polar orthorhombic (Pca21) Hf0.5Zr0.5O2 with Sc on 6.25% of the cation sites and compensating vacancies on 1.56% of the O sites, single-domain (001) epitaxial film at -3% in-plane biaxial strain, single Hf15Zr15Sc2O63 SQS, 1 ∥ long axis, 3 ∥ polarization defined relative to the fluorite phase
functional: PBEsol
remark: not checked against measurements; functionals disagree widely
piezoelectric tensor component e33: -0.28 C m⁻²